- scission of surface-bound CC(C)CHCHCC into surface-bound CCHCHC(C)C and a carbon adatom on Ru(10$\bar{1}$5): rev-vdW-DF2 (remark: not checked against measurements) ΔE$_r$ (each adsorbed species calculated separately) 0.30 eV